First-principles data

Task: estimate the r²SCAN result for MnErSi in Pnma, No. 62.
Answer: g(E_F) 0.76 per eV per atom

Q: What does r²SCAN give for Ga₆Mg in P4/mmm, No. 123?
A: The g(E_F) is 0.34 per eV per atom.

Q: What does r²SCAN give for In₃PtSr in Pnma, No. 62?
A: The g(E_F) is 0.31 per eV per atom.

Q: What does r²SCAN give for Al₂In₄Sr₃ in Cm, No. 8?
A: The g(E_F) is 0.26 per eV per atom.

Task: estimate the r2SCAN+rVV10 result for BiCuSrAs in P4/nmm, No. 129.
Answer: g(E_F) 0.50 per eV per atom

Q: What does r²SCAN give for Zn₇Ir₃ in C2/m, No. 12?
A: The g(E_F) is 0.26 per eV per atom.

Q: What does r²SCAN give for TaZr₇ in Fm-3m, No. 225?
A: The g(E_F) is 1.33 per eV per atom.

Task: estimate the r²SCAN result for Ga₈Rh₂Ni₃ in Cmmm, No. 65.
Answer: g(E_F) 0.43 per eV per atom

Task: estimate the r²SCAN result for AlLaGe₂ in Cmcm, No. 63.
Answer: g(E_F) 0.36 per eV per atom

Q: What does r²SCAN give for Rh₁₅MnCr₄ in P4/mmm, No. 123?
A: The g(E_F) is 1.06 per eV per atom.

Task: estimate the r2SCAN+rVV10 result for Au₂Rb₆OF in R-3m, No. 166.
Answer: g(E_F) 0.39 per eV per atom

Task: estimate the r²SCAN result for MoSc₈ in I4/mmm, No. 139.
Answer: g(E_F) 1.06 per eV per atom

Q: What does r²SCAN give for Al₂Mg₃Ca in C2/m, No. 12?
A: The g(E_F) is 0.39 per eV per atom.

Task: estimate the r²SCAN result for CoFe₂ in I4/mmm, No. 139.
Answer: g(E_F) 0.31 per eV per atom

Q: What does r²SCAN give for InZn₆La₂ in P-3m1, No. 164?
A: The g(E_F) is 0.54 per eV per atom.

Q: What does r²SCAN give for CuCaBaSi₃ in Fmmm, No. 69?
A: The g(E_F) is 0.17 per eV per atom.

Task: estimate the r²SCAN result for Ga₁₀PtY₂ in I4/mmm, No. 139.
Answer: g(E_F) 0.21 per eV per atom

Task: estimate the r²SCAN result for RhMo₂Ti₂ in I4/mmm, No. 139.
Answer: g(E_F) 0.39 per eV per atom

Task: estimate the r2SCAN+rVV10 result for CrPdSe₄ in C2/m, No. 12.
Answer: g(E_F) 0.40 per eV per atom

Task: estimate the r²SCAN result for NbSc₅C₄ in C2/m, No. 12.
Answer: g(E_F) 0.32 per eV per atom

Q: What does r²SCAN give for Pd₃YAs₂ in P-3m1, No. 164?
A: The g(E_F) is 0.49 per eV per atom.

Task: estimate the r²SCAN result for Ni₃Sb in Pm-3m, No. 221.
Answer: g(E_F) 0.83 per eV per atom

Task: estimate the r²SCAN result for Pt₉CrTa₂ in P4/mmm, No. 123.
Answer: g(E_F) 0.25 per eV per atom

Task: estimate the r²SCAN result for AlYLa₂C in P4/mmm, No. 123.
Answer: g(E_F) 0.42 per eV per atom